Computed values

We ran r2SCAN on the InTaSe2(10-10) surface (#187) (a half-occupied layer of InSe2 termination above Ta) and found that its average surface energy of the two slab faces is 0.70 J m-2 and its mean tensile surface stress τ (in-plane average) is 0.3 N/m.